When Cs₂ICl₅ (space group P2₁/m, no. 11) is calculated with DFT (r2SCAN), the density is 3.25 g/cm³, the energy above competing phases is 54 meV/atom and the cohesive energy is 2.42 eV/atom. When GaBeBO₄ (space group I4̄, no. 82) is calculated with r²SCAN, quasi-harmonic to first order, the mean linear thermal expansion at 300 K by r2SCAN is 3.3 10⁻⁶/K, the mean linear thermal expansion from 300 to 1000 K by r2SCAN is 5.6 10⁻⁶/K, the mean Grüneisen parameter at 300 K by r2SCAN is 0.65 and the thermal pressure coefficient at 300 K by r2SCAN is 1.73 MPa/K. When a Nb₄BAs₃(202̄3) slab (space group P6₃/mmc, no. 194) is calculated with DFT-PBEsol, the surface energy is 2.43 J/m². When BePO₂N (space group Cc, no. 9) is calculated with GW (G0W0@r²SCAN), the calculated band gap is 9.24 eV. When a beta-copper aluminum oxide(110) slab is calculated with DFT (r2SCAN), the ionization potential is 4.94 eV. When Cr₄Bi₃YO₁₂ (space group Pm, no. 6) is calculated with a learned potential, Reuss's bound at 300 K, on a structure that the potential relaxed and DFT didn't, the Reuss bulk modulus at 300 K by a learned potential is 190.6 GPa. We ran Boltzmann equation in PET-MAD, on a structure that the potential relaxed and DFT didn't on magnesium selenide (MgSe) (space group P6₃mc, no. 186) (temperature: 300, grain: 20) and found that its mean lattice thermal conductivity in grains of 20 nm at 300 K by the Boltzmann equation in a learned potential is 5.22 W/(m K). We ran DFT (r2SCAN) on AlBaGe (space group P6₃/mmc, no. 194) and found that its bulk modulus is 49 GPa.